{"compound": "GeMg4Si", "space_group": "P4/mmm", "method": "vdW-DF", "energy relative to the composition-weighted average of Mg2Ge and Mg2Si in their Fm-3m forms [meV/atom]": 0.301}